First-principles data

DFT (r2SCAN) gives In₅Pt₃ [I4/mmm] a modulus of rigidity of 32 GPa and an E-modulus of 87 GPa.

DFT (r2SCAN) gives Sn₃Ba₅O (112) [I4/mcm] a r2SCAN E_ads(NH₃, molecular) of -0.65 eV.

r2SCAN+rVV10 gives tungsten difluoride dioxide (001) [Cmcm] a specific surface energy of 0.21 J/m².

r2SCAN+U gives Mo₃MnMgO₈ [P6₃mc] a heat of formation of -2.13 eV per atom.

DFT (r2SCAN) predicts that In₂Pt₂NiZr₃Sb [Imm2] has a magnetization M of 0.00 μB per atom.

DFT (r2SCAN) predicts that Vac_Al⁰ in AlNi₂B₂ [Cmmm] (Al-rich) has a defect formation energy of 0.82 eV.

r2SCAN+rVV10 gives SiB₃₁P₃₂H [R3m] (no spin) an average volume per atom of 11.7 Å3/atom.

r2SCAN+rVV10 gives SnMgCaS₄ (001) [P4₁22] a specific surface energy of 0.61 J/m².

DFT (r2SCAN) gives Li₂Cs₂SiO₄ [P1̄] a magnetization M of 0.00 μB per atom.

r2SCAN+rVV10 gives SnNi₂As (110) [Pbcm] (no spin) a vacuum work function of 4.73 eV.

r2SCAN+rVV10 gives the (41-50) surface of (XeF2)(TeF6) [R-3] a specific surface energy of 0.07 J/m².

DFT (r2SCAN) gives Vac_O⁰ in RuGd₂O₆ [P3̄] a M_tot(with vacancy) − M_tot(pristine) of 0.04 μB.